MgZn3S3Se in Cm, No. 8; PET-MAD-S 1.6 (machine-learned potential); atomic volume 21 Å^3/atom
CdHgZnTe3 in P1, No. 1; Stillinger-Weber (force field); atomic volume 32 Å^3/atom
Cd5HgS6 in Cm; DFT-PBE; atomic volume 26 Å^3/atom
TiNbAlC in P63mc, No. 186; PET-MAD-S 1.6 (machine-learned potential); atomic volume 14 Å^3/atom
SrPtIn2 in Cmcm, No. 63; MACE-MPA-0 (machine-learned potential); atomic volume 25 Å^3/atom
AlGaH6 in Imma; DFT-PBEsol; atomic volume 12 Å^3/atom
Mg3Li2Au in P-3m1, No. 164; SevenNet-0 (machine-learned potential); atomic volume 18 Å^3/atom
In5AlAs5P in Pmm2, No. 25; DFT-PBEsol; atomic volume 27 Å^3/atom
Ni2AlAs in Pmc21, No. 26; DFT-PBEsol; atomic volume 13 Å^3/atom
MgCdSn2O6 in R3, No. 146; MACE-MPA-0 (machine-learned potential); atomic volume 13 Å^3/atom
Mg2Hg2Se3S in Fmm2, No. 42; DFT-PBEsol; atomic volume 27 Å^3/atom
Sc2NbVAl4Sb4 in C222; PET-OMat-S (machine-learned potential); atomic volume 20 Å^3/atom